Computed values

Crystal & Case & Method & Remark & Result \\
\hline
2H-MoS$_{2}$ & P at the Mo position ($\mathrm{P_{Mo}}$) & G0W0 from r2SCAN + r2SCAN+rVV10 relaxation energies & not converged with the cell's size; not checked against measurements & (-1/0) CTL above the VBM 0.40 eV \\
baddeleyite-type HfO$_{2}$ & Zr–H complex ($\mathrm{Zr_{Hf}}$–$\mathrm{H_{i}}$), total spin moment of 1 μB in the 0 charge state and 0 μB in the -1 charge state, with a metastable structure in the -1 charge state & HSE & one charge is never the lowest (negative U) & (-1/0) CTL above the VBM 5.55 eV; (-1/0) CTL below the CBM 0.17 eV \\